Simulation summary

compound & space group & case & method & polarization contrast ratio of the wire grid at a wavelength of 430 nm [dB] & wire grid polariser transmission at 430 nm [%] \\
\hline
Zr$_{2}$TiO$_{3}$ & #189 & gap: HSE06, wavelength: 430, period: 100, width: 30, height: 150 & Meep, on r2SCAN+U & 28.1 & 74 \\